Within RPBE, C interstitial at the Σ3 (112)[1-10] symmetric tilt grain boundary in CsCl-type RuAl (one impurity atom per 0.87 nm²) (remark: not checked against measurements) is found to have a ΔE_seg for the preferred segregation site, vs an interstitial site in bulk RuAl (<0 = bound) of -1.31 eV.